DFT results

## the reaction SiHCl3* → SiHCl2* + Cl* on Ni/Si-terminated NiSi(111) precovered with 1.7 CH2CHCH2 per nm², 1.16 nm² cell
harmonic transition-state theory on RPBE//rev-vdW-DF2 results
remark: any barrier to entering the layer is left out; the saddle is mainly another motion than the bond's breaking
log10 of the reactive sticking probability at 300 °C, assuming no blocking by the layer: -12.3

## bare (110) surface of RuAl, ordered monolayer of the thiol C18H38S (R-SH → RS* + ½ H2, R = octadecyl)
BEEF-vdW on rev-vdW-DF2 geometries results
remark: this kind of calculation missed its lab check; r2SCAN+rVV10's magnetism here may be an artefact
molecular areal density of lowest energy per molecule (candidates 3.19, 3.99 and 5.32): 3.99 molecules/nm²